Within r²SCAN, Zr₂GeSi₃N₈ (R3̄m) (remark: doubtful: it includes the strain energy of another functional's geometry) is found to have an enthalpy of mixing ΔH_mix from the R3̄m end members Ge₃Si₃N₈ and Zr₃Si₃N₈ of 45.08 meV per atom.